First-principles data

Crystal, Case, Functional, "Br 3d5/2 BE (vs. EF, one-point calibration to experiment) [eV]"
clean Mo(110) surface, "Br atom (bonded to 3 Mo of the surface) of adsorbed atomic Br, surface concentration Γ = 0.89 nm⁻²", r2SCAN ΔSCF on r2SCAN+rVV10 geometries, 69.68